Simulation summary

| formula | theory | remark | rate per path of hopping on the terrace (25 °C) [s⁻¹] | rate per path of hopping on the terrace (100 °C) [s⁻¹] | rate per path of hopping on the terrace (250 °C) [s⁻¹] | rate per path of hopping on the terrace (400 °C) [s⁻¹] |
|---|---|---|---|---|---|---|
| single Mo adatom at a densely packed step edge of Cu(100) | transition-state theory on r²SCAN+rVV10 | this method missed its lab check on barriers; the adatom is metastable, as it's lower once it enters or rearranges the surface | 120000 | 3.5e+06 | 1.7e+08 | 1.5e+09 |